Calculated properties

compound; system; method; remark; result
SiH2Cl2 adsorbed on bare amorphous InGaZnO4; coverage 0.86 per nm², intact; r2SCAN+rVV10; "one small patch, and a learned potential made the glass; at best metastable, as a reacted form is lower in r2SCAN+rVV10"; "net QTAIM charge of the adsorbate 0.07 e; vacuum-level change caused by the adsorbate -0.80 eV"
La(iPrCp)3 adsorbed on α-cristobalite SiO2(101) with 4.9 single silanols per nm²; coverage 0.61 per nm², intact; r2SCAN+rVV10; -; "net QTAIM charge of the adsorbate 0.05 e; vacuum-level change caused by the adsorbate -0.06 eV"
distorted cubic TaN(100), bare, with adsorbed CH₃; not dissociated, surface concentration 0.65E14 cm-2; r2SCAN+rVV10; "the thin slab distorts; the surface is metastable, as it has a lower form"; "net QTAIM charge of the adsorbate -0.52 e; work function change upon adsorption 0.18 eV; modulus of the adsorbate's Hirshfeld-projected spin magnetic moment 0.00 μ_B"
NiCp2 adsorbed on fluorinated α-Al2O3(0001), with 15.3 bridging F per nm²; not dissociated, surface concentration 0.73E14 cm-2; r2SCAN+rVV10; -; "net QTAIM charge of the adsorbate 0.02 e; vacuum-level change caused by the adsorbate 0.00 eV; modulus of the adsorbate's Hirshfeld-projected spin magnetic moment 1.96 μ_B"